DFT results

formula, system, theory, remark, result
an isolated pair of neutral Cd and Sb atoms, "lowest electronic state found, relative to the separate atoms", scalar-relativistic PBE0, not checked against measurements, interaction energy at a separation of 1.4 Å 49.46 eV; interaction energy at a separation of 1.5 Å 32.51 eV; interaction energy at a separation of 1.6 Å 21.47 eV; interaction energy at a separation of 1.8 Å 9.323 eV; interaction energy at a separation of 2 Å 3.878 eV; interaction energy at a separation of 2.2 Å 1.469 eV
Sc + Ni system (two neutral atoms in free space), "lowest-energy electronic solution found, vs. two non-interacting atoms", scalar-relativistic Hartree-Fock, not checked against measurements, interaction energy at a separation of 1.8 Å 4.836 eV
Fe + Sn system (two neutral atoms in free space), "lowest-energy electronic solution found, vs. two non-interacting atoms", scalar-relativistic CCSD(T), "not checked against measurements; less sure, as one determinant describes the pair poorly", interaction energy at a separation of 0.9 Å 244.7 eV; interaction energy at a separation of 1.2 Å 67.03 eV; interaction energy at a separation of 1.3 Å 43.19 eV; interaction energy at a separation of 1.5 Å 17.99 eV; interaction energy at a separation of 1.8 Å 3.841 eV
an isolated pair of neutral H and P atoms, "lowest electronic state found, relative to the separate atoms", scalar-relativistic r2SCAN, not checked against measurements, interaction energy at a separation of 1.2 Å -2.514 eV
an isolated pair of neutral Ti and La atoms, "lowest electronic state found, relative to the separate atoms", scalar-relativistic CCSD(T), not checked against measurements, interaction energy at a separation of 1.5 Å 19.27 eV; interaction energy at a separation of 1.6 Å 11.71 eV
Si + Hf system (two neutral atoms in free space), "lowest-energy electronic solution found, vs. two non-interacting atoms", scalar-relativistic CCSD(T), "not checked against measurements; lacks spin-orbit coupling, which matters here", interaction energy at a separation of 1.5 Å 12.37 eV; interaction energy at a separation of 1.8 Å 1.460 eV
Ca + Bi system (two neutral atoms in free space), "lowest-energy electronic solution found, vs. two non-interacting atoms", scalar-relativistic ωB97M-V, "not checked against measurements; lacks spin-orbit coupling, which matters here", interaction energy at a separation of 1.8 Å 10.77 eV; interaction energy at a separation of 2 Å 4.986 eV; interaction energy at a separation of 2.2 Å 2.070 eV; interaction energy at a separation of 2.4 Å 0.486 eV; interaction energy at a separation of 2.6 Å -0.354 eV
an isolated pair of neutral F and I atoms, "lowest electronic state found, relative to the separate atoms", scalar-relativistic Hartree-Fock, not checked against measurements, interaction energy at a separation of 0.2 Å 8673.0 eV; interaction energy at a separation of 0.25 Å 5344.1 eV; interaction energy at a separation of 0.3 Å 3532.8 eV; interaction energy at a separation of 0.35 Å 2464.7 eV; interaction energy at a separation of 0.4 Å 1767.6 eV; interaction energy at a separation of 0.45 Å 1281.2 eV
Ni + Zr system (two neutral atoms in free space), "lowest-energy electronic solution found, vs. two non-interacting atoms", scalar-relativistic CCSD(T), not checked against measurements, interaction energy at a separation of 0.7 Å 538.4 eV; interaction energy at a separation of 0.8 Å 299.2 eV; interaction energy at a separation of 1.2 Å 36.68 eV; interaction energy at a separation of 1.3 Å 21.10 eV; interaction energy at a separation of 1.4 Å 11.46 eV; interaction energy at a separation of 1.5 Å 5.568 eV
an isolated pair of neutral Nb and Mo atoms, "lowest electronic state found, relative to the separate atoms", scalar-relativistic r2SCAN, not checked against measurements, interaction energy at a separation of 0.7 Å 841.6 eV; interaction energy at a separation of 0.8 Å 509.4 eV; interaction energy at a separation of 0.9 Å 303.5 eV; interaction energy at a separation of 1 Å 179.6 eV; interaction energy at a separation of 1.1 Å 106.0 eV; interaction energy at a separation of 1.2 Å 61.73 eV
Sr + Cd system (two neutral atoms in free space), "lowest-energy electronic solution found, vs. two non-interacting atoms", scalar-relativistic LDA, not checked against measurements, interaction energy at a separation of 3.5 Å -0.242 eV
an isolated pair of neutral As and Tl atoms, "lowest electronic state found, relative to the separate atoms", scalar-relativistic PBE0, not checked against measurements, interaction energy at a separation of 0.8 Å 588.1 eV; interaction energy at a separation of 0.9 Å 361.1 eV; interaction energy at a separation of 1 Å 223.0 eV
Xe + La system (two neutral atoms in free space), "lowest-energy electronic solution found, vs. two non-interacting atoms", scalar-relativistic PBE0, not checked against measurements, interaction energy at a separation of 1.4 Å 90.28 eV; interaction energy at a separation of 1.5 Å 65.74 eV; interaction energy at a separation of 1.6 Å 47.41 eV; interaction energy at a separation of 1.8 Å 24.40 eV; interaction energy at a separation of 2 Å 12.54 eV; interaction energy at a separation of 2.2 Å 6.463 eV
Cd + Au system (two neutral atoms in free space), "lowest-energy electronic solution found, vs. two non-interacting atoms", scalar-relativistic LDA, not checked against measurements, interaction energy at a separation of 0.9 Å 479.2 eV; interaction energy at a separation of 1 Å 304.7 eV; interaction energy at a separation of 1.1 Å 196.8 eV; interaction energy at a separation of 1.2 Å 127.9 eV; interaction energy at a separation of 1.3 Å 83.51 eV; interaction energy at a separation of 1.4 Å 54.29 eV
Na + Rb system (two neutral atoms in free space), "lowest-energy electronic solution found, vs. two non-interacting atoms", scalar-relativistic Hartree-Fock, not checked against measurements, interaction energy at a separation of 1.8 Å 6.202 eV; interaction energy at a separation of 2 Å 3.607 eV; interaction energy at a separation of 2.2 Å 2.260 eV; interaction energy at a separation of 2.4 Å 1.493 eV; interaction energy at a separation of 2.6 Å 1.004 eV; interaction energy at a separation of 2.8 Å 0.663 eV
Ne + Re system (two neutral atoms in free space), "lowest-energy electronic solution found, vs. two non-interacting atoms", scalar-relativistic CCSD(T), "not checked against measurements; lacks spin-orbit coupling, which matters here", interaction energy at a separation of 1.5 Å 10.19 eV; interaction energy at a separation of 1.6 Å 7.187 eV; interaction energy at a separation of 1.8 Å 3.460 eV; interaction energy at a separation of 2 Å 1.818 eV; interaction energy at a separation of 2.2 Å 1.017 eV; interaction energy at a separation of 2.4 Å 0.581 eV